DFT results

Calculations on ordered RbAuSe0.5S1.5 (Amm2) with WC yield a mixing enthalpy with respect to P4/mbm RbAuS2 and P4/mbm RbAuSe2 of 2.893 meV atom⁻¹.